Simulation summary

sinoite (disilicon dinitride oxide), Fe dopant on a Si site (Fe_Si), charge +1, spin 3/2, about C1 symmetry, nucleus: N with 2 Si at 1.76 to 1.77 Å and 1 Fe at 1.79 Å, 1.79 Å from the atom with the most spin by HSE06 (remark: the ground state is unsure) -> isotropic ¹⁴N hfcc 0.79 MHz, ¹⁴N dipolar HFCC A_dip (A∥ = A_iso + 2A_dip) -4.88 MHz, ¹⁴N nuclear quadrupole coupling constant 3.07 MHz, asymmetry of the EFG tensor 0.47, spin density integrated over the atom's Voronoi cell -0.186 electrons, s-orbital spin population in the atom's PAW sphere -0.003 electrons
beta-silicon nitride, defect pair of a B dopant on a Si site and a vacancy on the N sublattice (B_Si–V_N), charge +1, spin 1/2, on the N site with 3 Si at a mean 1.73 Å, about Cs symmetry, nucleus: N with 3 Si at 1.69 to 1.75 Å, 1.69 Å from the atom with the most spin by DD-PBE0 on HSE06 geometries (remark: this charge is never the stable one) -> isotropic ¹⁴N hfcc 21.8 MHz, ¹⁴N dipolar HFCC A_dip (A∥ = A_iso + 2A_dip) 4.15 MHz, ¹⁴N nuclear quadrupole coupling constant -2.08 MHz, spin density integrated over the atom's Voronoi cell 0.081 electrons
wurtzite aluminum nitride, Ge dopant on a N site (Ge_N), charge +2, spin 3/2, about C3v symmetry, nucleus: N with 4 Al at 1.86 to 1.90 Å, 2.96 Å from the atom with the most spin, mean of 3 alike by HSE06 -> isotropic ¹⁴N hfcc 5.80 MHz, ¹⁴N dipolar HFCC A_dip (A∥ = A_iso + 2A_dip) 1.76 MHz, ¹⁴N nuclear quadrupole coupling constant -0.25 MHz, asymmetry of the EFG tensor 0.74, spin density integrated over the atom's Voronoi cell 0.101 electrons, s-orbital spin population in the atom's PAW sphere 0.007 electrons
alpha-gallium(III) nitride, As dopant on a Ga site (As_Ga), charge +1, spin 1/2, about C3v symmetry, nucleus: N with 4 Ga at 1.93 to 1.95 Å, 3.05 Å from the atom with the most spin, mean of 3 alike by HSE06 (remark: this charge is never the stable one) -> isotropic ¹⁴N hfcc 5.06 MHz, ¹⁴N dipolar HFCC A_dip (A∥ = A_iso + 2A_dip) 0.62 MHz, ¹⁴N nuclear quadrupole coupling constant -0.16 MHz, asymmetry of the EFG tensor 0.70, spin density integrated over the atom's Voronoi cell 0.012 electrons, s-orbital spin population in the atom's PAW sphere 0.002 electrons